* CaMg2Te3 in Immm, No. 71: DFT (PBEsol) electron band mass 0.35 m_e
* Ge3S5Se in Cm: HSE06+D3(BJ) (remark: doubtful) electron band mass 0.32 m_e